Computed values

Q: What does DFT (r2SCAN) give for TaRhPtCu (I-4m2)?
A: The reflectivity (450 nm) is 54 %, the reflectivity (550 nm) is 52 %, the reflectivity (633 nm) is 51 % and the reflectivity (650 nm) is 51 %.